Simulation summary

BiSbTe₃ in P2/m, atomically thin sheet, 1-layer-thick film | PBEsol+D3(BJ) | theoretical band gap: 0.80 eV
ordered Ga₀.₅AlIn₀.₅O₃ in R3 | GW (G₀W₀@PBE) | theoretical band gap: 5.16 eV
SiO₂ in P2₁, (100) facet, thickness t = 8.7 Å | HSE06@PBE | theoretical band gap: 7.05 eV; vs experiment: bulk SiO2 (quartz, P3121): band gap 9.0 eV (approximate)
TaV₅N₆ in P-62m | r2SCAN | theoretical band gap: 0.00 eV